Simulation summary

Within r2SCAN, a Ga atom (bonded to 4 O at 1.82 to 1.88 Å) (the higher in coupling of 2 such) in amorphous gallium-zinc oxide (5:1 Ga:Zn) (melt-quench model no. 1, without defects) (remark: such values missed their lab check; a learned potential made the glass) is found to have a ⁷¹Ga C_Q of 16.5 MHz and a η (EFG) of 0.06.